The band of the bend of OH bonded to Si (mixed with the Si-O stretch of OH bonded to Si; motion of the slab's own bonds; the lower in wavenumber of 2 such; one mode per cell) at the reacting site before the step O-H* + SiHCl3 → O-SiHCl2* + HCl on a-SiO2 with 4.1 surface OH sites per nm² (1.5 nm² cell) was studied in r2SCAN+rVV10 (remark: not checked against measurements; one small patch, and a learned potential made the glass; less sure, as it couples to atoms that were held), where its infrared intensity (per cell, field normal to the surface) equals 20 km/mol. Within HSE06 on r2SCAN geometries, an O atom (bonded to 2 In and 2 Zn; 1.69 Å from the defect) at interstitial H (charge -1; as a hydroxyl; nearest metals In at 2.3 Å, Zn at 2.4 Å, In at 2.5 Å, Zn at 2.5 Å and In at 2.7 Å) in amorphous 4:1:1 indium-gallium-zinc oxide (remark: such values missed their lab check; a learned potential made the glass; it may ionize in a larger cell; metals trap two of the electrons, and in HSE06 such forms are almost never as stable as charge +1) is found to have a quadrupole coupling C_Q of ¹⁷O of -2.15 MHz. Within r2SCAN + T-matrix and Boltzmann transport, W at the Si position in 4H-carborundum (4H polytype, quasi-cubic (k) Si site, charge +2, no free-carrier scattering, 1e20 defects/cm³) (remark: this method missed its lab check on dopants that give free carriers; the defect's scattering is probably a little low) is found to have a mean phonon-defect scattering rate (2 THz) of 3.9 ns⁻¹, a mean phonon-defect scattering rate (3 THz) of 58 ns⁻¹, a mean phonon-defect scattering rate (4 THz) of 620 ns⁻¹, a mean phonon-defect scattering rate (6 THz) of 150 ns⁻¹, a mean phonon-defect scattering rate (8 THz) of 89 ns⁻¹ and a mean phonon-defect scattering rate (12 THz) of 94 ns⁻¹. Within PBEsol, tetragonal (P42/nmc) ZrO2 with V on 12.5% of the cation sites and compensating vacancies on 3.12% of the cation sites (stress-free, one quasi-random Zr27V4O64 cell) (remark: the same calculation in r2SCAN+rVV10 missed its lab check; the tetragonal cell is distorted, and is tetragonal only on average) is found to have an energy relative to the polar Pca21 phase of -25.3 meV per formula unit. Within ωB97X-D3(BJ), the gas-phase transition state leading from Si(CH3)3(OCH3) + SiH(OSiH3)3 to SiH(CH3)3 + Si(OCH3)(OSiH3)3 (singlet path; second reactant: a molecular model of a hydride; surface modeled: silica) is found to have a magnitude of the imaginary frequency of 149 cm-1 and a total Hirshfeld charge on the first reactant's atoms of 0.14 e. In on B's site beside an adatom of H in free-standing monolayer h-BN was studied in HSE06 (remark: the conduction band edge is a weakly bound state; such values missed their lab check), where its transition level below conduction band (+1/0) equals 5.83 eV and its transition level below conduction band (0/-1) equals 2.70 eV. the gas-phase reaction Al(CH2CHCH2)(N(CH3)2)2 → Al(CH2CHCH)(N(CH3)2) + HN(CH3)2 was studied in PBE0-D3(BJ), where its magnitude of the transition state's imaginary frequency equals 1357 cm-1, its C-H distance in the transition state (breaking bond) equals 1.466 Å, its Al-N distance in the transition state (breaking bond) equals 1.923 Å and its N-H distance in the transition state (forming bond) equals 1.307 Å. Within RPBE ΔSCF on r2SCAN+rVV10 geometries, a Ti atom (bonded to 3 O and 5 C) of gaseous trimethoxo(pentamethylcyclopentadienyl)titanium (Ti(C5Me5)(OMe)3) (isolated molecule) (remark: its calibration, in a metal, may not carry over; less sure for a transition metal in a compound) is found to have a core-level Ti 2p3/2 binding energy (from the vacuum level, calibrated to one measured line) of 461.26 eV. Within r2SCAN+rVV10, a substrate-free HfO2 film with a thickness of 4 cation layers, cut parallel to the (011) plane of the polar Pca21 crystal (polar axis c, with 3 H2O taken up on each face and 1 × (H⁺ taken off on the positive face and H⁺ added on the negative face) per 37 Å² cell) (remark: not checked against measurements) is found to have a mean Bader charge of H2O bound to no cations (at the polarization's negative face) of 0.00 e, a mean bond length of H2O bound to 1 cation (at the polarization's negative face) of 2.24 Å and a mean Bader charge of H2O bound to 1 cation (at the polarization's negative face) of 0.02 e. the gas-phase dissociation Cu(hfac)(vtms) → Cu(vtms) + hfac (hfac: hexafluoroacetylacetonato, vtms: vinyltrimethylsilane) was studied in r2SCAN-D4//ωB97X-D3(BJ) (remark: not checked against measurements), where its bond dissociation energy at 0 K equals 5.37 eV. A Zn atom (bonded to 4 O; 2.59 Å from the defect) at interstitial H (charge -1; as a hydroxyl; nearest metals Zn at 2.6 Å, In at 2.6 Å, In at 2.7 Å, Ga at 3.0 Å and In at 3.4 Å) in non-crystalline InGaZnO4 formed by cooling at 270 kelvin per picosecond was studied in LAK on r2SCAN geometries (remark: such values missed their lab check; a learned potential made the glass; metals trap two of the electrons, and in HSE06 such forms are almost never as stable as charge +1), where its quadrupole coupling C_Q of ⁶⁷Zn equals 15.7 MHz. Li5In4 in #164 (r2SCAN structure) was studied in r2SCAN with spin–orbit coupling + Boltzmann transport with a constant relaxation time (remark: the same calculation in r2SCAN missed its lab check on Hall coefficients for a constant mean free path), where its ordinary weak-field Hall coefficient at 295 K (negative if electron-like) (field along a) equals 4.24 ×10⁻¹⁰ m³/C, its ordinary weak-field Hall coefficient at 295 K (negative if electron-like) (field along c) equals 7.98 ×10⁻¹⁰ m³/C and its ordinary weak-field Hall coefficient at 295 K (negative if electron-like) (averaged over directions) equals 5.49 ×10⁻¹⁰ m³/C. Within PBEsol on HSE06 geometries, a vacancy of O next to a vacancy of Ti in rutile TiO2 in P42/mnm (charge -1, spin 1/2, about C1 symmetry, nucleus: O with 3 Ti at 1.89 to 2.07 Å, 2.84 Å from the atom with the most spin) (remark: this charge is never the stable one) is found to have an isotropic ¹⁷O hyperfine coupling a of -2.49 MHz, an axial ¹⁷O hyperfine coupling b (A∥ = a + 2b) of -4.97 MHz, a quadrupole coupling eQVzz/h of ¹⁷O of 1.27 MHz and a net spin on the atom (in its Voronoi cell) of 0.030 electrons. Within r2SCAN+rVV10, one Ne atom on free-standing monolayer h-BN with a triangular nine-atom hole (six B and three N) whose 9 rim atoms each carry one H (at the transition state for passing through) is found to have a distance from the sheet's mid-plane of 0.01 Å, a lateral distance from the defect's centre of 0.42 Å, a Bader charge of Ne of -0.01 e, a shortest distance from the guest Ne to the sheet's H of 2.35 Å, a shortest distance from the guest Ne to the sheet's N of 3.07 Å and a widening of the opening (mean in-plane move of the nearest atoms away from the guest) of 0.02 Å. the gas-phase reaction Hf(MeCp)2(CH3)2 + HOSiH2OSiH2OH → Hf(OSiH2OSiH2OH)(MeCp)(CH3)2 + MeCpH (second reactant: a molecular model of a pair of neighbouring silanols; surface modeled: silica; MeCpH: 1-methylcyclopentadiene) was studied in ωB97X-D3(BJ), where its H-O distance (shorter reacting bond in the second reactant) equals 0.96 Å, its H-O Mayer bond order (shorter reacting bond in the second reactant) equals 0.94, its H-O distance (longer reacting bond in the second reactant) equals 0.97 Å and its H-O Mayer bond order (longer reacting bond in the second reactant) equals 0.93. A Zn atom (bonded to 4 O; 3.75 Å from the defect) at interstitial H (charge -1; as a hydroxyl; nearest metals Zn at 2.5 Å, Zn at 2.7 Å, Zn at 2.8 Å, Ga at 2.9 Å and Ga at 3.0 Å) in gallium zinc oxide (amorphous, 1 Ga per 2 Zn) was studied in r2SCAN (remark: not checked against measurements; a learned potential made the glass; it may ionize in a larger cell; metals trap two of the electrons, and in HSE06 such forms are almost never as stable as charge +1; without the cell's charged background, about 0.2 eV higher per unit of positive charge; with the core hole its sign may differ), where its initial-state Zn 1s binding-energy shift (relative to its element's mean in the defect-free film) equals 0.00 eV and its initial-state Zn 1s binding-energy shift (relative to the same atom without the defect) equals 0.03 eV.